First-principles data

## CuCd₂GaTe₄ (I-4)
DFT (r2SCAN) results
mean atomic volume: 31.0 Å3/atom

## wurtzite InN, (20-21)-oriented surface
DFT (r2SCAN) results
γ_surf: 1.76 J/m²